r²SCAN predicts that Ba₃Cu₂Al₉ in Immm has a stiffness matrix element C44 of 33.3 GPa, a stiffness matrix element C55 of 42.5 GPa and a stiffness matrix element C66 of 39.4 GPa.

r2SCAN+rVV10 gives Li₂Pb₂NpO₆ in P-3 an absolute local spin moment on Np including SOC of 0.95 Bohr magnetons and a total ms (with SOC) of 0.95 μB per formula unit.

r2SCAN+rVV10 predicts that BaAgPuS3 in Cmcm has a ⟨q_Bader⟩(Ag) of 0.23 e, a ⟨q_Bader⟩(Ba) of 1.50 e, a ⟨q_Bader⟩(Pu) of 1.78 e and a ⟨q_Bader⟩(S) of -1.17 e.

r²SCAN gives Pd₂CuAu in P4/mmm a R(450 nm) of 55 %, a R(550 nm) of 60 %, a R(633 nm) of 64 % and a R(650 nm) of 64 %.